Calculated properties

| compound | system | functional | remark | result |
|---|---|---|---|---|
| silicon dangling bond back-bonded to three oxygen atoms near the interface of SiO2 with Si0.75Ge0.25(001) coherently strained to Si | 3.6 Å into the amorphous SiO2 from interface 2, total charge 0, reaction: Si• + H2S → Si-SH + H | LC-ωPBE | one path at one site in one model; not checked against measurements | E_a (forward) 0.27 eV; reverse reaction barrier 0.25 eV; E_FS − E_IS 0.02 eV |
| N dangling bond (backed by three Ga) near the interface of HfO2 on GaN(0001) | 1.2 Å into the GaN from interface 2, the N face, (000-1), of GaN against HfO2, total charge 0, reaction: N-H → bare N + H on a nearby anion | HISS | one path at one site in one model; not checked against measurements | E_a (forward) 2.28 eV; reverse reaction barrier 0.63 eV; E_FS − E_IS 1.65 eV |
| a Si dangling bond (backed by three C) near the interface of SiO2 on the polar faces of 4H-SiC (model 3) | 0.6 Å into the 4H-SiC from interface 1, the Si face, (0001), of 4H-SiC against SiO2, total charge 0, reaction: Si• + NH3 → Si-NH2 + H | LC-ωPBE | one path at one site in one model; the dangling bond's spin starts on another atom; the bonds that change differ from those named; the released atom ends up bonded, not free; not checked against measurements | E_a (forward) 0.80 eV; reverse reaction barrier 2.10 eV; E_FS − E_IS -1.30 eV |
| regular Si-O bond near the interface of SiO2 on the polar faces of Al0.25Ga0.75N | 1.6 Å into the amorphous SiO2 from interface 1, the metal face, (0001), of Al0.25Ga0.75N against SiO2, total charge 0, reaction: Si-O + H2O → Si-OH + H-O | r2SCAN | one path at one site in one model; may include a change elsewhere in the stack; not checked against measurements | E_a (forward) 1.83 eV; reverse reaction barrier 3.05 eV; E_FS − E_IS -1.22 eV |
| normal Hf-O bond near the interface of a-HfO2 on a MoS2 monolayer | 2.1 Å into the amorphous HfO2 from interface 1, total charge 0, reaction: Hf-O + HF → Hf-F + H-O | r²SCAN+rVV10 | one path at one site in one model; the start was held apart, and is no minimum; a doubtful saddle; no saddle lies above both ends; not checked against measurements | E_a (forward) 0.00 eV |
| an O vacancy near the interface of amorphous HfO2 on amorphous SiO2 (model 2) | 5.3 Å into the amorphous SiO2 from interface 1, total charge 0, reaction: Si-Si + HF → Si-F + H-Si | HISS | one path at one site in one model; not checked against measurements | E_a (forward) 1.41 eV; reverse reaction barrier 3.58 eV; E_FS − E_IS -2.17 eV |
| three-coordinated Si defect (2 × Si, 1 × O neighbors) near the interface of Si(001) with HfSiO4 | 0.6 Å into the Si from interface 2, the lower (001) face of Si against HfSiO4, total charge 0, reaction: Si-F + H2O → Si-OH + HF | r²SCAN+rVV10 | one path at one site in one model; not checked against measurements | E_a (forward) 1.95 eV; reverse reaction barrier 1.02 eV; E_FS − E_IS 0.93 eV |
| regular Hf–O bond near the interface of orthorhombic-phase Hf0.5Zr0.5O2(100) on amorphous Al2O3 | 0.0 Å into the amorphous Al2O3 from interface 1, total charge 0, reaction: among the atoms of Hf-O + H2O, a step that breaks Al-O, Al-O, Al-O and O-H and forms Zr-O, Hf-O, Al-O, Al-O, Al-O and O-H | HSE06 | one path at one site in one model; a more direct path may be much lower; more than one step, with one saddle converged; not checked against measurements | E_a (forward) 1.12 eV; reverse reaction barrier 1.09 eV |
| Si• with Ge, O and Si back bonds near the interface of HfO2/SiO2 on Si0.5Ge0.5(001) coherently strained to Si | 0.7 Å into the Si0.5Ge0.5 from interface 1, the upper (001) face of Si0.5Ge0.5 against SiO2, total charge +1, reaction: Si-H + H on an anion → bare Si + H2 | HISS | one path at one site in one model; the same calculation in HSE06 missed its lab check | E_a (forward) 0.33 eV; reverse reaction barrier 0.22 eV; E_FS − E_IS 0.11 eV |
| O vacancy near the amorphous La2O3/amorphous HfO2 interface | 5.7 Å into the amorphous La2O3 from interface 1, total charge +1, reaction: H in the O vacancy → the vacancy + H on a nearby anion | HSE06 | one path at one site in one model; not checked against measurements | E_a (forward) 2.26 eV; reverse reaction barrier 0.41 eV; E_FS − E_IS 1.85 eV |
| a Si dangling bond (backed by two Si and one O) near the interface of SiO2 on Si(001) under 1.5% biaxial compression | 0.7 Å into the Si from interface 2, total charge 0, reaction: Si• + H2 → Si-H + H | RPBE | one path at one site in one model; the released atom ends up bonded, not free; the same calculation in HSE06 missed its lab check | E_a (forward) 0.32 eV; reverse reaction barrier 0.34 eV; E_FS − E_IS -0.03 eV |
| V_N near the SiO2/GaN interface on the polar faces of GaN | 0.7 Å into the GaN from interface 2, the N face, (000-1), of GaN against SiO2, total charge +1, reaction: among the atoms of the N vacancy + H2, a step that breaks Ga-H and Si-H and forms Ga-H and Si-H | HSE06 | one path at one site in one model; a more direct path may be much lower; not checked against measurements | E_a (forward) 0.94 eV |
| S vacancy near the interface of a-Al2O3 on ML MoS2 | 1.5 Å into the monolayer MoS2 from interface 2, total charge +1, reaction: H in the S vacancy → the vacancy + H on a nearby anion | r²SCAN+rVV10 | one path at one site in one model; not checked against measurements | E_a (forward) 1.59 eV; reverse reaction barrier 2.82 eV; E_FS − E_IS -1.23 eV |
| near-interface Ga dangling bond backed by three As, Al2O3 on In0.5Ga0.5As(110) | 0.8 Å into the In0.5Ga0.5As from interface 2, the lower (110) face of In0.5Ga0.5As against Al2O3, total charge 0, reaction: Ga-H → H in one of that atom's back bonds | RPBE | one path at one site in one model; the bonds that change differ from those named; not checked against measurements | E_a (forward) 1.36 eV; reverse reaction barrier 0.46 eV; E_FS − E_IS 0.90 eV |
| V_N near the Si3N4/Al0.25Ga0.75N interface on the polar faces of Al0.25Ga0.75N | 5.8 Å into the Al0.25Ga0.75N from interface 2, the N face, (000-1), of Al0.25Ga0.75N against Si3N4, total charge +2, reaction: H in the N vacancy → the vacancy + H on a nearby anion | r2SCAN | one path at one site in one model; not checked against measurements | E_a (forward) 2.16 eV |
| oxygen vacancy (V_O) close to the interface of ZnO(11-20) with amorphous Al2O3 | 5.3 Å into the amorphous Al2O3 from interface 1, total charge +2, reaction: H in the O vacancy + H on a nearby anion → the vacancy + H2 | r2SCAN | one path at one site in one model; the reactants have a lower arrangement; not checked against measurements | E_a (forward) 0.17 eV; E_FS − E_IS -0.67 eV |